crystal & system & theory & remark & result \\
\hline
non-crystalline HfO$_2$ with 6.7 surface OH groups per square nanometer & reaction O-H* + Hf(NEtMe)4 → O-Hf(NEtMe)3* + HNEtMe (Hf(NEtMe)4 = tetrakis(ethylmethylamido)hafnium), 1.19 nm² cell & HSE06-D3(BJ)//r²SCAN+rVV10 & not checked against measurements; crowded by its periodic images; one patch of a glass that a learned potential made & ΔE, separated reactants → separated products -2.55 eV \\
bare TiN(100) & reaction [C6H6N]* + AlHMe2 → Me* + [C6H6N]AlHMe* (AlHMe2 = hydridodimethylaluminium) at a full inhibitor layer of aniline (bound by aniline → C6H6N* + ½ H2; 4.5 per nm²), less one molecule per cell,, 1.78 nm² cell, gas at 10 Pa & transition-state theory on r²SCAN+rVV10 & not checked against measurements; a lower path may exist; from a constrained structure, not a true saddle; its electronic state is in doubt; the top may be a constrained point on the way into the layer; the top of the way in, as none of the reaction's own was located; with estimated vibrations & Arrhenius activation energy E$_a$ with the adsorbed state as initial state, T = 250 °C 1.87 eV; log10 of the frequency factor for reaction of the adsorbed molecule in s⁻¹ at 250 °C 16.1; lg(k/s⁻¹) for the reaction starting from the adsorbed state, 250 °C -1.9; log10 of the site-normalised forward rate (s⁻¹) at 250 °C, reverse step neglected -1.9 \\
non-crystalline SiO$_2$ with 4.1 surface OH groups per square nanometer & reaction Ru(tmm)(CO)3 → Ru(tmm)(CO)2* + CO (Ru(tmm)(CO)3 = tricarbonyl(trimethylenemethane)ruthenium) at a full inhibitor layer of octylphosphonic acid (bound by OctPO3H2 + OH* → PC8H18O3* + H2O; 4.1 per nm²), less one molecule per cell,, 1.45 nm² cell & rev-vdW-DF2//r²SCAN+rVV10 & not checked against measurements; a higher saddle may lie on the way; from a constrained structure, not a true saddle; one patch of a glass that a learned potential made; the reference layer relaxed to a lower form; the slab has a lower form & E$_{TS}$ relative to the separated reactants 2.02 eV; activation energy from the adsorbed state 2.54 eV; ΔE‡ shift of the TS level by the inhibitor (inhibited − uninhibited, best site on each) 0.94 eV \\
disordered RuO2 layer on Ru(0001), with 3.8 OH per nm² (a model of ruthenium's native oxide) & reaction HfCl4 → HfCl3* + Cl* at a full inhibitor layer of pyridine (bound by pyridine → pyridine*; 1.9 per nm²), 1.57 nm² cell, gas at 10 Pa & transition-state theory on r²SCAN+rVV10 & not checked against measurements; an upper limit; one patch of a glass that a learned potential made; the reference layer relaxed to a lower form; with estimated vibrations & lg(r$_{net}$ / s⁻¹) per site, competing pathways excluded, T = 150 °C 4.2; lg(r$_{net}$ / s⁻¹) per site, competing pathways excluded, T = 250 °C 4.1; lg(r$_{net}$ / s⁻¹) per site, competing pathways excluded, T = 350 °C 4.1 \\
a-WO$_3$ with 4.1 OH/nm² (W native oxide model) & reaction MoCl5 → MoCl4* + Cl* at a full inhibitor layer of acetic acid (bound by AcOH + OH* → C2H3O2* + H2O; 3.4 per nm²), 1.46 nm² cell, gas at 10 Pa & transition-state theory on rev-vdW-DF2//r²SCAN+rVV10 & not checked against measurements; one patch of a glass that a learned potential made; with estimated vibrations & Arrhenius activation energy E$_a$ with the adsorbed state as initial state, T = 400 °C 0.52 eV; lg(k/s⁻¹) for the reaction starting from the adsorbed state, 400 °C 9.3; decadic logarithm of the reverse reaction rate constant, k in s⁻¹, at 400 °C 6.9; log10 of the site-normalised forward rate (s⁻¹) at 400 °C, reverse step neglected 1.5 \\
a-Si$_3$N$_4$ (F: 4.3 nm⁻², NH: 4.3 nm⁻²) & reaction Ru(dmbd)(CO)3 → RuC9H10O3* (in which the surface's Si-N bond parts; Ru(dmbd)(CO)3 = tricarbonyl(2,3-dimethylbutadiene)ruthenium), 1.16 nm² cell, gas at 10 Pa & transition-state theory on HSE06-D3(BJ)//r²SCAN+rVV10 & r2SCAN+rVV10 missed its lab check on sticking probabilities; its edge-sharing tetrahedra may be unusually reactive; one patch of a glass that a learned potential made; the slab has a lower form; with estimated vibrations & lg(k/s⁻¹) for the reaction starting from the adsorbed state, 250 °C -9.2 \\
hydroxylated hexagonal La2O3(0001), with 10.0 OH per nm² & reaction Ru(tmm)(CO)3 → Ru(tmm)(CO)2* + CO (Ru(tmm)(CO)3 = tricarbonyl(trimethylenemethane)ruthenium) at a full inhibitor layer of butanethiol (bound by BuSH + OH* → C4H9S* + H2O; 5.8 per nm²), 1.20 nm² cell & ωB97M-V//r²SCAN+rVV10 & not checked against measurements; from a constrained structure, not a true saddle; the slab has a lower form; the surface has many forms, and lower ones may exist & E$_{TS}$ relative to the separated reactants 7.84 eV; activation energy from the adsorbed state 8.26 eV; ΔE‡ shift of the TS level by the inhibitor (inhibited − uninhibited, best site on each) 7.04 eV \\
Mo(110) with a (2×1) array of threefold-coordinated O adatoms at a coverage of 0.5 ML & reaction HfCl4 → HfCl3* + Cl* at a full inhibitor layer of (dimethylamino)trimethylsilane (bound by SiMe3(NMe2) → SiC3H9* + C2H6N*; 1.1 per nm²), less one molecule per cell,, 1.82 nm² cell, gas at 10 Pa & transition-state theory on r²SCAN+rVV10 & not checked against measurements; from a constrained structure, not a true saddle; the product can fall back, so it assumes a further step that takes 1 s; with estimated vibrations & lg(r$_{net}$ / s⁻¹) per site, competing pathways excluded, T = 150 °C 3.4; lg(r$_{net}$ / s⁻¹) per site, competing pathways excluded, T = 250 °C 2.8; lg(r$_{net}$ / s⁻¹) per site, competing pathways excluded, T = 350 °C 2.3 \\
a-MoO$_3$ with 4.1 OH/nm² (Mo native oxide model) & reaction MoCl5 → MoCl4* + Cl* at a full inhibitor layer of bis(dimethylamino)dimethylsilane (bound by SiMe2(NMe2)2 + H* → SiC4H12N* + C2H7N; 2.0 per nm²), 1.46 nm² cell & r²SCAN+rVV10 & not checked against measurements; a product has no bond to the surface, and might desorb; a surface atom is drawn up, over an unknown barrier; one patch of a glass that a learned potential made & energy change of reaction from isolated reactants to adsorbed products -1.42 eV \\
non-crystalline Al$_2$O$_3$ with 7.2 surface OH groups per square nanometer & Mo(CO)6 adsorbed on a full inhibitor layer of trimethoxy(phenyl)silane (bound by SiPh(OMe)3 + H* → SiC8H11O2* + CH4O; 1.8 per nm²), less one molecule per cell,, 1.11 nm² cell, gas at 10 Pa & transition-state theory on HSE06-D3(BJ)//r²SCAN+rVV10 & not checked against measurements; one patch of a glass that a learned potential made; the slab has a lower form; with estimated vibrations & log10(θ) at adsorption-desorption equilibrium for the intact molecule, 250 °C, reactions ignored -5.3 \\
bare Ru(0001) slab & reaction C8H17S* + H2O → OctSH + OH* at a full inhibitor layer of 1-octanethiol (bound by OctSH → C8H17S* + ½ H2; 5.7 per nm²), 1.57 nm² cell, gas at 10 Pa & transition-state theory on r²SCAN+rVV10 & this method missed its lab check on layers' densities and losses; the loss may only thin the layer & lg(r$_{net}$ / s⁻¹) per site, competing pathways excluded, T = 150 °C -23.5; lg(r$_{net}$ / s⁻¹) per site, competing pathways excluded, T = 250 °C -17.4; lg(r$_{net}$ / s⁻¹) per site, competing pathways excluded, T = 350 °C -13.2; lg(r$_{net}$ / s⁻¹) per site, competing pathways excluded, T = 450 °C -10.4 \\
hydroxylated m-ZrO$_2$($\bar{1}$11) with 4.5 × 10¹⁴ bridging OH/cm² & reaction Ru(tmm)(CO)3 → Ru(tmm)(CO)2* + CO (Ru(tmm)(CO)3 = tricarbonyl(trimethylenemethane)ruthenium) at a full inhibitor layer of ethanol (bound by EtOH + OH* → C2H5O* + H2O; 4.5 per nm²), 1.33 nm² cell & optB88-vdW//r²SCAN+rVV10 & not checked against measurements; other bonds change too & energy change of reaction from isolated reactants to adsorbed products 2.41 eV; ΔE, separated reactants → separated products 1.58 eV \\
bare W(110) slab & reaction Si(OH)(OtBu)3 → Si(OtBu)3* + OH* (Si(OH)(OtBu)3 = tris(tert-butoxy)(hydroxy)silane) at a full inhibitor layer of aniline (bound by aniline → C6H6N* + ½ H2; 2.7 per nm²), 1.48 nm² cell, gas at 10 Pa & transition-state theory on rev-vdW-DF2//r²SCAN+rVV10 & not checked against measurements; from a constrained structure, not a true saddle; with estimated vibrations & lg(k/s⁻¹) for the reaction starting from the adsorbed state, 250 °C -4.3 \\
non-crystalline Ta$_2$O$_5$ with 4.7 surface OH groups per square nanometer & MoCl5 adsorbed on a full inhibitor layer of trimethoxy(propyl)silane (bound by Si(nPr)(OMe)3 + H* → SiC5H13O2* + CH4O; 1.6 per nm²), less one molecule per cell,, 1.27 nm² cell & transition-state theory on HSE06-D3(BJ)//r²SCAN+rVV10 & not checked against measurements; one patch of a glass that a learned potential made; the slab has a lower form; with estimated vibrations & k$_B$ T² d ln k$_{des}$/dT for molecular desorption at 400 °C 1.53 eV; common logarithm of k$_{des}$ in s⁻¹ for the molecularly adsorbed species leaving intact at 250 °C 2.9; common logarithm of k$_{des}$ in s⁻¹ for the molecularly adsorbed species leaving intact at 400 °C 6.2; common logarithm of k$_{des}$ in s⁻¹ for the molecularly adsorbed species leaving intact at 550 °C 8.3 \\
H-covered Si$_{0.5}$Ge$_{0.5}$(100)-(2×1) in which both atoms of every dimer carry one H each & reaction Ge-H* + SiH3Cl → Ge-Cl* + SiH4, 1.22 nm² cell, gas at 10 Pa & transition-state theory on HSE06-D3(BJ)//r²SCAN+rVV10 & r2SCAN+rVV10 missed its lab check on sticking probabilities; one random arrangement of the alloy & Arrhenius activation energy E$_a$ with the adsorbed state as initial state, T = 250 °C 1.59 eV; lg(k/s⁻¹) for the reaction starting from the adsorbed state, 250 °C -3.0; decadic logarithm of the reverse reaction rate constant, k in s⁻¹, at 250 °C -1.9; log10 of the reaction probability per surface collision at 250 °C -15.3 \\
OH/H-terminated Si(100)-(2×1) (one of each per dimer, all OH on the same side of the dimer row) & reaction O-[C3H9Si]* + MoCl5 → O-MoCl4* + [C3H9Si]Cl at a full inhibitor layer of (dimethylamino)trimethylsilane (bound by SiMe3(NMe2) + H* → SiC3H9* + C2H7N; 3.4 per nm²), less one molecule per cell,, 1.18 nm² cell, gas at 10 Pa & transition-state theory on HSE06-D3(BJ)//r²SCAN+rVV10 & not checked against measurements; an electron may have moved between the precursor and the surface; an unconfirmed saddle; its electronic state is in doubt; with estimated vibrations & lg(r$_{net}$ / s⁻¹) per site, competing pathways excluded, T = 250 °C -11.8; lg(r$_{net}$ / s⁻¹) per site, competing pathways excluded, T = 400 °C -9.5; lg(r$_{net}$ / s⁻¹) per site, competing pathways excluded, T = 550 °C -8.0 \\